Simulation summary

AlH₃(N(CH₃)₃) on the Ru(0001) surface at an O precoverage of 9.8 per nm², A = 1.02 nm²
functional: rev-vdW-DF2
remark: it may split as it lands
shortest bond from adsorbate Al to surface Ru: 2.47 Å
shortest bond from adsorbate H to surface Ru: 1.72 Å
Al-N bond length within the adsorbate: 1.97 Å
C-N bond length within the adsorbate: 1.49 Å
longest Al-H bond length within the adsorbate: 1.81 Å